DFT results

| Formula | System | Functional | Remark | Gain of s electrons in the atom's sphere (relative to the same atom without the defect) |
|---|---|---|---|---|
| a-InGaZnO₄ | Zn atom (with a share of the trapped electrons; neighbours O at 1.99, 2.00 and 2.02 Å; nearest metal Ga at 2.44 Å; 1.86 Å from the defect) at an O vacancy holding one H (charge -1; as H on metal; the missing O was bonded to 3 In and 1 Ga; nearest metals Ga at 1.5 Å, Zn at 1.9 Å, Ga at 2.2 Å, Zn at 3.2 Å and Ga at 3.3 Å) | r2SCAN | a learned potential made the glass; metals trap two of the electrons, and in HSE06 such forms are almost never as stable as charge +1 | 0.08 |
| amorphous indium gallium zinc oxide with an atomic ratio of In:Ga:Zn = 4:1:1 | Ga atom (with a share of the trapped electrons; neighbours O at 1.90, 1.92 and 1.97 Å; nearest metal Ga at 2.80 Å; 1.55 Å from the defect) at an O vacancy (charge 0; the missing O was bonded to 2 In and 2 Ga; nearest metals Ga at 1.5 Å, Ga at 1.7 Å, In at 2.3 Å, In at 2.4 Å and Ga at 3.4 Å) | r2SCAN | a learned potential made the glass; the structure isn't a minimum in HSE06 | 0.09 |
| amorphous indium gallium zinc oxide with an atomic ratio of In:Ga:Zn = 10:1:1 | In atom (with a share of the trapped electrons; neighbours O at 2.05, 2.10, 2.16 and 2.28 Å; nearest metal In at 2.77 Å; 5.5 Å from the defect) at interstitial H (charge -1; as a hydroxyl; nearest metals In at 2.5 Å, In at 2.6 Å, In at 2.8 Å, In at 2.8 Å and Zn at 3.4 Å) | r2SCAN | a learned potential made the glass; it may ionize in a larger cell; metals trap two of the electrons, and in HSE06 such forms are almost never as stable as charge +1 | 0.08 |
| amorphous indium gallium zinc oxide with an atomic ratio of In:Ga:Zn = 2:1:2 | Ga atom (with a share of the trapped electrons; neighbours O at 1.86, 1.87 and 1.96 Å; nearest metal Zn at 2.47 Å; 4.33 Å from the defect) at an O vacancy holding one H (charge -1; as H on metal; the missing O was bonded to 2 In and 2 Zn; nearest metals Zn at 2.0 Å, In at 2.1 Å, In at 2.3 Å, Zn at 2.4 Å and Ga at 2.7 Å) | r2SCAN | a learned potential made the glass; it may ionize in a larger cell; metals trap two of the electrons, and in HSE06 such forms are almost never as stable as charge +1 | 0.12 |
| amorphous indium gallium zinc oxide with an atomic ratio of In:Ga:Zn = 1:1:2 | In atom (with a share of the trapped electrons; neighbours O at 2.07, 2.10 and 2.30 Å; nearest metal In at 2.78 Å; 3.05 Å from the defect) at an O vacancy holding one H (charge -1; as H on metal; the missing O was bonded to 3 In and 1 Zn; nearest metals Zn at 1.9 Å, In at 2.2 Å, In at 2.6 Å, In at 3.1 Å and Zn at 3.7 Å) | r2SCAN | a learned potential made the glass; metals trap two of the electrons, and in HSE06 such forms are almost never as stable as charge +1; includes a lasting rearrangement of the glass | 0.20 |
| amorphous indium gallium zinc oxide with an atomic ratio of In:Ga:Zn = 1:2:1 | Ga atom (with a share of the trapped electrons; neighbours O at 1.84, 1.92 and 1.94 Å; nearest metal Ga at 2.47 Å; 1.61 Å from the defect) at an O vacancy (charge 0; the missing O was bonded to 3 Ga; nearest metals Ga at 1.6 Å, Ga at 1.6 Å, Ga at 2.4 Å, Ga at 3.2 Å and Zn at 3.4 Å) | r2SCAN | a learned potential made the glass | 0.09 |
| amorphous indium gallium zinc oxide with an atomic ratio of In:Ga:Zn = 1:4:1 | Ga atom (with a share of the trapped electrons; neighbours O at 1.85, 1.88 and 2.08 Å; nearest metal In at 2.65 Å; 3.49 Å from the defect) at interstitial H (charge -1; as a hydroxyl; nearest metals Ga at 2.4 Å, In at 2.4 Å, Ga at 2.6 Å, Ga at 2.7 Å and Ga at 3.3 Å) | r2SCAN | a learned potential made the glass; metals trap two of the electrons, and in HSE06 such forms are almost never as stable as charge +1; includes a lasting rearrangement of the glass | 0.13 |
| amorphous In-Ga-Zn oxide (In:Ga:Zn = 5:1:3) | In atom (with a share of the trapped electrons; neighbours O at 2.10, 2.11, 2.28 and 2.30 Å; nearest metal In at 2.80 Å; 2.7 Å from the defect) at interstitial H (charge -1; as a hydroxyl; nearest metals Ga at 2.4 Å, Ga at 2.6 Å, Zn at 2.6 Å, In at 2.7 Å and In at 2.8 Å) | r2SCAN | a learned potential made the glass; it may ionize in a larger cell; metals trap two of the electrons, and in HSE06 such forms are almost never as stable as charge +1; includes a lasting rearrangement of the glass | 0.16 |
| a-In-Ga-O (cation ratio In:Ga = 1:2) | Ga atom (with a share of the trapped electrons; neighbours O at 1.84, 1.84 and 1.94 Å; nearest metal In at 2.70 Å; 3.44 Å from the defect) at interstitial H (charge -1; as a hydroxyl; nearest metals In at 2.6 Å, In at 2.8 Å, Ga at 2.9 Å, Ga at 3.0 Å and Ga at 3.4 Å) | r2SCAN | a learned potential made the glass; metals trap two of the electrons, and in HSE06 such forms are almost never as stable as charge +1 | 0.06 |
| amorphous indium gallium zinc oxide with an atomic ratio of In:Ga:Zn = 1:3:2 | Ga atom (with a share of the trapped electrons; neighbours O at 1.85, 1.89 and 1.92 Å; nearest metal Ga at 2.51 Å; 1.54 Å from the defect) at an O vacancy (charge 0; the missing O was bonded to 1 In and 2 Ga; nearest metals Ga at 1.5 Å, Ga at 1.6 Å, In at 2.7 Å, Zn at 3.3 Å and In at 3.5 Å) | r2SCAN | a learned potential made the glass | 0.08 |
| amorphous indium gallium zinc oxide with an atomic ratio of In:Ga:Zn = 5:1:6 | In atom (with a share of the trapped electrons; neighbours O at 2.07, 2.20 and 2.41 Å; H at 2.19 Å; nearest metal Zn at 2.61 Å; 2.18 Å from the defect) at an O vacancy holding one H (charge -1; as H on metal; the missing O was bonded to 1 In, 1 Ga and 1 Zn; nearest metals Ga at 1.6 Å, In at 2.2 Å, Zn at 2.9 Å, In at 3.3 Å and In at 3.5 Å) | r2SCAN | a learned potential made the glass; it may ionize in a larger cell; metals trap two of the electrons, and in HSE06 such forms are almost never as stable as charge +1 | 0.17 |
| amorphous In-Zn oxide (In:Zn = 1:3) | In atom (with a share of the trapped electrons; neighbours O at 2.18, 2.21, 2.24 and 2.30 Å; nearest metal Zn at 2.70 Å; 3.6 Å from the defect) at interstitial H (charge -1; as a hydroxyl; nearest metals Zn at 2.3 Å, Zn at 2.4 Å, Zn at 2.5 Å, Zn at 2.7 Å and Zn at 2.9 Å) | r2SCAN | a learned potential made the glass; it may ionize in a larger cell; metals trap two of the electrons, and in HSE06 such forms are almost never as stable as charge +1; includes a lasting rearrangement of the glass | 0.14 |
| amorphous indium gallium zinc oxide with an atomic ratio of In:Ga:Zn = 2:1:1 | Ga atom (with a share of the trapped electrons; neighbours O at 1.85, 1.87 and 1.90 Å; nearest metal In at 2.80 Å; 1.52 Å from the defect) at an O vacancy holding one H (charge -1; as H on metal; the missing O was bonded to 2 In and 1 Ga; nearest metals Ga at 1.5 Å, In at 1.7 Å, In at 2.3 Å, Ga at 3.8 Å and In at 3.9 Å) | r2SCAN | a learned potential made the glass; metals trap two of the electrons, and in HSE06 such forms are almost never as stable as charge +1 | 0.05 |
| a-In₂O₃ | In atom (with a share of the trapped electrons; neighbours O at 2.07, 2.13 and 2.32 Å; nearest metal In at 2.99 Å; 2.37 Å from the defect) at an O vacancy holding one H (charge -1; as H on metal; the missing O was bonded to 3 In; nearest metals In at 2.1 Å, In at 2.4 Å, In at 2.5 Å, In at 3.2 Å and In at 3.6 Å) | r2SCAN | a learned potential made the glass; it may ionize in a larger cell; metals trap two of the electrons, and in HSE06 such forms are almost never as stable as charge +1; includes a lasting rearrangement of the glass | 0.22 |
| a-In-Ga-O (cation ratio In:Ga = 3:1) | Ga atom (with a share of the trapped electrons; neighbours O at 1.87, 2.00, 2.04 and 2.08 Å; nearest metal In at 2.64 Å; 1.99 Å from the defect) at an O vacancy (charge 0; the missing O was bonded to 1 In and 2 Ga; nearest metals Ga at 2.0 Å, In at 2.0 Å, Ga at 2.7 Å, Ga at 3.2 Å and In at 3.5 Å) | r2SCAN | a learned potential made the glass | 0.07 |
| amorphous In-Ga-Zn oxide (In:Ga:Zn = 4:2:3) | In atom (with a share of the trapped electrons; neighbours O at 2.12, 2.16, 2.18 and 2.20 Å; nearest metal In at 3.09 Å; 2.07 Å from the defect) at an O vacancy (charge 0; the missing O was bonded to 3 In and 1 Zn; nearest metals In at 1.7 Å, In at 2.1 Å, Zn at 2.4 Å, In at 2.7 Å and Zn at 3.1 Å) | r2SCAN | a learned potential made the glass; it may ionize in a larger cell | 0.09 |
| amorphous indium gallium zinc oxide with an atomic ratio of In:Ga:Zn = 2:1:3 | Ga atom (with a share of the trapped electrons; neighbours O at 1.89, 1.93 and 1.96 Å; nearest metal In at 2.83 Å; 1.55 Å from the defect) at an O vacancy (charge 0; the missing O was bonded to 1 In, 2 Ga and 1 Zn; nearest metals Ga at 1.5 Å, In at 1.9 Å, Zn at 2.0 Å, Ga at 2.4 Å and In at 3.2 Å) | r2SCAN | a learned potential made the glass | 0.10 |
| a-In-Zn-O (cation ratio In:Zn = 2:1) | In atom (with a share of the trapped electrons; neighbours O at 2.20, 2.21, 2.26 and 2.32 Å; nearest metal In at 3.08 Å; 5.86 Å from the defect) at interstitial H (charge -1; as a hydroxyl; nearest metals Zn at 2.6 Å, In at 2.7 Å, In at 2.8 Å, Zn at 2.9 Å and In at 3.1 Å) | r2SCAN | a learned potential made the glass; it may ionize in a larger cell; metals trap two of the electrons, and in HSE06 such forms are almost never as stable as charge +1 | 0.13 |
| a-Ga-Zn-O (cation ratio Ga:Zn = 1:2) | Ga atom (with a share of the trapped electrons; neighbours O at 1.82, 1.89 and 1.89 Å; nearest metal Ga at 2.52 Å; 1.57 Å from the defect) at an O vacancy (charge 0; the missing O was bonded to 2 Ga and 1 Zn; nearest metals Ga at 1.5 Å, Ga at 1.6 Å, Zn at 2.0 Å, Zn at 2.7 Å and Zn at 3.6 Å) | r2SCAN | a learned potential made the glass | 0.06 |
| amorphous indium gallium zinc oxide with an atomic ratio of In:Ga:Zn = 2:2:1 | In atom (with a share of the trapped electrons; neighbours O at 2.15, 2.19, 2.20 and 2.20 Å; nearest metal Ga at 2.57 Å; 2.91 Å from the defect) at interstitial H (charge -1; as a hydroxyl; nearest metals Ga at 2.3 Å, In at 2.7 Å, Ga at 2.9 Å, In at 2.9 Å and Ga at 2.9 Å) | r2SCAN | a learned potential made the glass; metals trap two of the electrons, and in HSE06 such forms are almost never as stable as charge +1 | 0.13 |
| amorphous indium gallium zinc oxide with an atomic ratio of In:Ga:Zn = 1:3:6 | Zn atom (with a share of the trapped electrons; neighbours O at 2.00, 2.07 and 2.21 Å; nearest metal Zn at 2.58 Å; 1.59 Å from the defect) at an O vacancy (charge 0; the missing O was bonded to 1 Ga and 3 Zn; nearest metals Zn at 1.4 Å, Zn at 1.6 Å, Zn at 2.0 Å, Ga at 2.5 Å and Zn at 2.9 Å) | r2SCAN | a learned potential made the glass | 0.06 |
| amorphous In-Ga oxide (In:Ga = 1:1) | Ga atom (with a share of the trapped electrons; neighbours O at 1.86, 1.90, 2.01 and 2.18 Å; nearest metal In at 2.65 Å; 1.58 Å from the defect) at an O vacancy (charge 0; the missing O was bonded to 1 In and 3 Ga; nearest metals In at 1.5 Å, Ga at 1.6 Å, Ga at 2.7 Å, Ga at 2.7 Å and Ga at 3.1 Å) | r2SCAN | a learned potential made the glass; includes a lasting rearrangement of the glass | 0.08 |
| amorphous indium gallium zinc oxide with an atomic ratio of In:Ga:Zn = 1:1:4 | In atom (with a share of the trapped electrons; neighbours O at 2.19, 2.28, 2.34 and 2.63 Å; nearest metal In at 3.36 Å; 1.83 Å from the defect) at an O vacancy (charge 0; the missing O was bonded to 2 In and 2 Zn; nearest metals In at 1.8 Å, In at 2.2 Å, Zn at 2.4 Å, Zn at 3.0 Å and Zn at 3.4 Å) | r2SCAN | a learned potential made the glass; it may ionize in a larger cell | 0.22 |
| a-In-Zn-O (cation ratio In:Zn = 1:1) | In atom (with a share of the trapped electrons; neighbours O at 2.05, 2.18 and 2.22 Å; nearest metal In at 2.95 Å; 3.88 Å from the defect) at interstitial H (charge -1; as a hydroxyl; nearest metals In at 2.6 Å, In at 2.6 Å, Zn at 2.7 Å, In at 2.7 Å and In at 2.9 Å) | r2SCAN | a learned potential made the glass; it may ionize in a larger cell; metals trap two of the electrons, and in HSE06 such forms are almost never as stable as charge +1 | 0.16 |
| a-In-Ga-O (cation ratio In:Ga = 1:5) | Ga atom (with a share of the trapped electrons; neighbours O at 1.91, 1.92 and 1.96 Å; nearest metal Ga at 2.57 Å; 1.44 Å from the defect) at an O vacancy (charge 0; the missing O was bonded to 3 Ga; nearest metals Ga at 1.4 Å, Ga at 1.5 Å, Ga at 2.3 Å, Ga at 2.7 Å and Ga at 3.4 Å) | r2SCAN | a learned potential made the glass; includes a lasting rearrangement of the glass | 0.12 |
| amorphous indium gallium zinc oxide with an atomic ratio of In:Ga:Zn = 2:3:1 | Ga atom (with a share of the trapped electrons; neighbours O at 1.94, 2.01 and 2.05 Å; nearest metal In at 2.68 Å; 1.8 Å from the defect) at an O vacancy holding one H (charge -1; as H on metal; the missing O was bonded to 1 In and 2 Ga; nearest metals Ga at 1.8 Å, Ga at 1.8 Å, In at 2.1 Å, Ga at 3.6 Å and Ga at 3.6 Å) | r2SCAN | a learned potential made the glass; it may ionize in a larger cell; metals trap two of the electrons, and in HSE06 such forms are almost never as stable as charge +1 | 0.20 |